alpha-AgSO4 (C2/c, No. 15)
functional: DFT (r2SCAN)
electron density of states mass: 6.2 m_e
effective density of conduction states at 300 K: 3.8e+20 per cm³
distance to the next conduction band of its spin: 0.00 eV
distance to the conduction bottom of the other spin: 0.02 eV
hole mass: 2.5 m_e
hole density of states mass: 3.0 m_e

monoclinic K2TiF8 (C2/m, No. 12)
functional: DFT (r2SCAN)
electron density of states mass: 21 m_e
effective density of conduction states at 300 K: 2.3e+21 per cm³
distance to the next conduction band: 1.75 eV
hole mass: 10 m_e
hole density of states mass: 11 m_e
effective density of valence states at 300 K: 9.6e+20 per cm³

rhombohedral CuGaF6 (R-3, No. 148)
functional: DFT (r2SCAN)
electron density of states mass: 24 m_e
effective density of conduction states at 300 K: 2.9e+21 per cm³
distance to the next conduction band of its spin: 0.02 eV
hole mass: 13 m_e
hole density of states mass: 19 m_e
effective density of valence states at 300 K: 2.1e+21 per cm³

triclinic C22H22CuN8O4 (P-1, No. 2)
functional: r2SCAN+rVV10
electron density of states mass: 14 m_e
effective density of conduction states at 300 K: 1.4e+21 per cm³
distance to the next conduction band of its spin: 0.68 eV
distance to the conduction bottom of the other spin: 0.67 eV
hole density of states mass: 12 m_e
effective density of valence states at 300 K: 1e+21 per cm³

rhombohedral C6H18B3Cl6N3Si3 (R3c, No. 161)
functional: r2SCAN+rVV10
electron density of states mass: 1.4 m_e
effective density of conduction states at 300 K: 4.3e+19 per cm³
distance to the next conduction band: 0.00 eV
hole mass: 24 m_e
hole density of states mass: 16 m_e
effective density of valence states at 300 K: 1.6e+21 per cm³

orthorhombic SrIn2UCl8 (Pmmm, No. 47)
functional: r2SCAN+rVV10
electron density of states mass: 5.8 m_e
effective density of conduction states at 300 K: 3.5e+20 per cm³
distance to the next conduction band of its spin: 0.00 eV
distance to the conduction bottom of the other spin: 1.06 eV
hole mass: 1.6 m_e
hole density of states mass: 2.2 m_e

KPuBr5 (C2/c)
functional: r2SCAN+rVV10
electron density of states mass: 9.9 m_e
effective density of conduction states at 300 K: 7.8e+20 per cm³
distance to the next conduction band of its spin: 0.00 eV
hole mass: 7.7 m_e
hole density of states mass: 8.8 m_e
effective density of valence states at 300 K: 6.5e+20 per cm³

monoclinic Rb3Pr2TbS6 (C2/m, No. 12)
functional: r2SCAN+rVV10
electron density of states mass: 1.3 m_e
effective density of conduction states at 300 K: 3.9e+19 per cm³
distance to the next conduction band: 0.36 eV
hole mass: 0.94 m_e
hole density of states mass: 1.8 m_e
effective density of valence states at 300 K: 6.1e+19 per cm³

monoclinic Cs3HSe2O8 (C2/c, No. 15)
functional: DFT (r2SCAN)
electron density of states mass: 0.57 m_e
effective density of conduction states at 300 K: 1.1e+19 per cm³
distance to the next conduction band: 0.79 eV
hole mass: 27 m_e
hole density of states mass: 21 m_e
effective density of valence states at 300 K: 2.4e+21 per cm³

Mg2CrSbO6 (P21/m)
functional: r2SCAN+U
electron density of states mass: 0.51 m_e
effective density of conduction states at 300 K: 9e+18 per cm³
distance to the next conduction band of its spin: 0.48 eV
distance to the conduction bottom of the other spin: 0.04 eV
hole mass: 3.7 m_e
hole density of states mass: 3.3 m_e

monoclinic LiV2O6H (C2/c, No. 15)
functional: DFT (r2SCAN)
electron density of states mass: 5.4 m_e
effective density of conduction states at 300 K: 3.1e+20 per cm³
distance to the next conduction band: 0.00 eV
hole mass: 5.6 m_e
hole density of states mass: 16 m_e
effective density of valence states at 300 K: 1.6e+21 per cm³

orthorhombic PbLu2Se4 (Pnma, No. 62)
functional: r2SCAN+rVV10
electron density of states mass: 1.1 m_e
effective density of conduction states at 300 K: 3e+19 per cm³
distance to the next conduction band: 0.00 eV
hole mass: 0.92 m_e
hole density of states mass: 0.98 m_e
effective density of valence states at 300 K: 2.4e+19 per cm³

monoclinic Hg2PCl2 (C2/m, No. 12)
functional: r2SCAN+rVV10
electron density of states mass: 0.54 m_e
effective density of conduction states at 300 K: 1e+19 per cm³
distance to the next conduction band: 0.98 eV
hole mass: 1.2 m_e
hole density of states mass: 2.4 m_e
effective density of valence states at 300 K: 9.4e+19 per cm³

monoclinic RbLi2Be2F7 (P2_1/c, No. 14)
functional: DFT (r2SCAN)
electron density of states mass: 0.63 m_e
effective density of conduction states at 300 K: 1.2e+19 per cm³
distance to the next conduction band: 0.90 eV
hole mass: 15 m_e
hole density of states mass: 14 m_e
effective density of valence states at 300 K: 1.4e+21 per cm³

tetragonal AgZn2GaS4 (I-42m, No. 121)
functional: DFT (r2SCAN)
electron density of states mass: 0.19 m_e
effective density of conduction states at 300 K: 2.1e+18 per cm³
distance to the next conduction band: 1.36 eV
hole mass: 1.1 m_e
hole density of states mass: 1.8 m_e
effective density of valence states at 300 K: 6.2e+19 per cm³

monoclinic Y2GeS5 (P2_1/c, No. 14)
functional: DFT (r2SCAN)
electron density of states mass: 1.3 m_e
effective density of conduction states at 300 K: 3.7e+19 per cm³
distance to the next conduction band: 0.18 eV
hole mass: 1.4 m_e
hole density of states mass: 2.3 m_e
effective density of valence states at 300 K: 8.8e+19 per cm³